MACE-MPA-0 (machine-learned potential) gives a neutral vacancy on the O sublattice (V_{O}) (site 1 of 3) in ordered Ge0.25Si0.75O2 (Cmmm, No. 65) (24-atom supercell, referenced to the pure elements) a formation enthalpy of 5.8 eV.
r2SCAN predicts that a Br atom occupying a N lattice site (Br_{N}) in rock salt thorium nitride (substitution level 1/16) (remark: doubtful) has an energy of substitution of 3.1 eV.
MACE-MPA-0 (machine-learned potential) predicts that GeSi5 (Pm, No. 6) has a formation energy of 0.0 eV per atom.
vdW-DF-C09 gives the (100) surface of MgMnGe (P4/nmm) (9.7 Å film) a workfunction of 4.1 eV.
HSE06 predicts that a neutral vacancy on the Ga sublattice (V_{Ga}) in a sheet of ordered In0.5Ga0.5S (supercell of 36 atoms) has a calculated widest DOS gap near the Fermi level EF of 1.937 eV, a calculated HOMO-LUMO energy gap ΔEHL of 0.201 eV and a largest atomic spin magnetic moment of 0.070 μ_B.
PBE predicts that InAlO3 (Cm, No. 8) (remark: doubtful) has a direction-averaged hole mass mh (harmonic mean) of 2.748 m0.
SevenNet-0 (machine-learned potential) gives Ti2N2O (110) (Cmc21, No. 36) (film thickness 10.3 Å) an E_surf of 0.9 J m⁻².
PBE predicts that NiZrP2 (100) (P4/nmm, No. 129) (film thickness 3.6 Å) has an average nearest-neighbor distance of 2.298 Å, a slab thickness d between the centres of the outermost atoms of 2.289 Å and a separation of the closest pair of atoms of 2.134 Å.